DFT results

Within r2SCAN+rVV10, alpha-tin(II) sulfide (orbitals: S Sn) is found to have a relative S-p weight at the conduction band edge of the isolated layer of 7 %, a Sn s contribution to the monolayer conduction band minimum of 0.0 % and a relative Sn-p weight at the conduction band edge of the isolated layer of 74 %.